First-principles data

According to PBEsol, Mn at a Σ = 5 (001) twist boundary in fcc Cu (0.64 nm² per solute atom) (remark: the same calculation in r2SCAN missed its lab check) has a segregation energy from a substitutional site in bulk Cu (negative if bound) (most stable site) of -0.14 eV.